PET-OMat-S (machine-learned potential) run on CoNi2Pd2 (space group R3m) finished: bulk modulus B = 181 GPa
PBEsol run on rubidium aluminate (RbAlO₂) (space group Fd3̄m, #227), keeping the CsAlO₂ lattice finished: bulk modulus B = 85 GPa
PBE run on Co-Au compound Co₂Au (space group I4/mmm, #139) finished: bulk modulus B = 167 GPa
PET-MAD-S 1.6 (machine-learned potential) run on thallium chloride (TlCl) (space group Cmcm, #63) finished: bulk modulus B = 18 GPa [expt.: TlCl (Pm-3m): bulk modulus = 23.6 GPa]
PET-OMat-S (machine-learned potential) run on Ir-Cu-Al compound IrCuAl (space group P3m1, #156) finished: bulk modulus B = 169 GPa
GFN1-xTB (tight binding) run on WMo₃S₆Se₂ (space group P6̄m2, #187) (remark: doubtful: it relaxed to a cell whose proportions differ from the given one's by over 8%) finished: bulk modulus B = 54 GPa
PET-OMat-S (machine-learned potential) run on Cd₃S₂Se (space group P3̄m1, #164) finished: bulk modulus B = 67 GPa
PBE run on tantalum iridium oxide (TaIrO₄) (space group Cmmm, #65) finished: bulk modulus B = 250 GPa